First-principles data

| crystal | symmetry | method | density [g/cm3] | energy above the convex hull of competing phases [meV/atom] | cohesive energy [eV/atom] |
|---|---|---|---|---|---|
| BaSnGe3O9 | P-6c2 | DFT (r2SCAN) | 4.79 | 7 | 5.13 |
| chalcopyrite BeGeN2 | - | DFT (r2SCAN) | 4.95 | -158 | 5.07 |